With DFT-PBEsol, we obtain for lanthanum scandium aluminum oxide (LaScAl2O6) (space group P-3m1, No. 164) a hole mass (harmonic mean over directions) of 1.647 m_e.
With DFT (LDA), we obtain for K2GeF6 (space group P-3m1) (+1.5% uniaxial strain along [0001], other dimensions held) (remark: doubtful) a hole mass (harmonic mean over directions) of 4.918 m_e.
Calculations on indium gallium aluminum nitride (InGa2Al5N8) (space group P-42m, No. 111) with DFT-r2SCAN yield a hole mass (harmonic mean over directions) of 0.595 m_e.
Calculations on magnesium cadmium calcium oxide (Mg2CdCaO4) (space group Cm, No. 8) with PW91 yield a hole mass (harmonic mean over directions) of 2.579 m_e.
With revTPSS, we obtain for a 2D sheet of Hf2Se3S (uniaxially strained by +0.8% along a shortest lattice vector) a hole mass (harmonic mean over directions) of 0.193 m_e.
With DFT-r2SCAN, we obtain for Al2AsSb (space group R3m, No. 160) a hole mass (harmonic mean over directions) of 0.217 m_e.
With rev-vdW-DF2, we obtain for Li5F3Cl2 (space group R-3m, No. 166) (3 GPa) a hole mass (harmonic mean over directions) of 0.829 m_e.
With DFT (LDA), we obtain for Cu2S (space group P43212) a hole mass (harmonic mean over directions) of 1.005 m_e. Experimentally, Cu2S (γ) has a hole mass of 1.7 m_e (300 K).
Calculations on lithium tantalum niobium oxide (Li2TaNbO6) (space group R-3, No. 148) with PW91 yield a hole mass (harmonic mean over directions) of 1.727 m_e.
Calculations on yttrium scandium tantalum oxide (YScTa2O8) (space group P2, No. 3) with DFT-PBEsol (remark: doubtful) yield a hole mass (harmonic mean over directions) of 2.815 m_e.
With rVV10, we obtain for BN (boron nitride) (space group Fmm2, No. 42) (-1.2% uniaxial strain parallel to [100]) a hole mass (harmonic mean over directions) of 0.931 m_e, an energy relative to the unstrained cell of 3.530 meV/atom and a uniaxial stress, positive in tension of -10.10 GPa.
Calculations on baddeleyite-type NbNO (space group P21/c) (+3% biaxial strain in the (001) plane) with DFT-PBE (remark: doubtful) yield a hole mass (harmonic mean over directions) of 1.157 m_e.
Calculations on Hf4Se7Te (space group Cm, No. 8) with LAK yield a hole mass (harmonic mean over directions) of 0.262 m_e.
With optB88-vdW, we obtain for GeSi2O6 (space group C222, No. 21) (+2% biaxial strain parallel to (100), zero out-of-plane strain) (remark: doubtful) a hole mass (harmonic mean over directions) of 3.073 m_e.
With DFT-PBE, we obtain for silver tantalum niobium oxide (Ag2TaNbO6) (space group R3, No. 146) (6 GPa) a hole mass (harmonic mean over directions) of 1.735 m_e.
With revPBE, we obtain for cubic lead zirconate (space group Pm-3m, No. 221) (remark: doubtful) a hole mass (harmonic mean over directions) of 1.663 m_e.
Calculations on Pb3Zr2O7 (space group I4/mmm) with SCAN yield a hole mass (harmonic mean over directions) of 0.577 m_e.
Calculations on zirconium platinum germanide (ZrPtGe) (space group F-43m, No. 216) with DFT-PBEsol yield a hole mass (harmonic mean over directions) of 0.393 m_e, a shear modulus (Hill average) of 65.08 GPa, a Young's modulus (Hill average) of 171.9 GPa, an elastic constant C11 of 224.8 GPa and an elastic constant C12 of 127.2 GPa.
With DFT-PBE, we obtain for HfZrO4 (space group Pc) a hole mass (harmonic mean over directions) of 1.836 m_e.
Calculations on aluminum indium phosphide (AlIn3P4) (space group P-43m, No. 215) with DFT-PBEsol yield a hole mass (harmonic mean over directions) of 0.222 m_e.
Calculations on KAs4O6I (space group P6/mmm) (+1.5% biaxial strain in the (0001) plane) with DFT-PBEsol yield a hole mass (harmonic mean over directions) of 0.885 m_e, an energy relative to the unstrained cell of 4.608 meV/atom and a mean in-plane stress, positive in tension of 2.697 GPa.
Calculations on HfTeO4 (space group Cmmm) with DFT-PBE yield a hole mass (harmonic mean over directions) of 2.756 m_e.
With DFT-PBE, we obtain for Si2CO6 (space group C222, No. 21) (remark: doubtful) a hole mass (harmonic mean over directions) of 2.478 m_e.
Calculations on In4Se3S (space group R3m, No. 160) with PBE+D3(BJ) (remark: doubtful: the gap is so narrow that the bands may be inverted) yield a hole mass (harmonic mean over directions) of 0.078 m_e.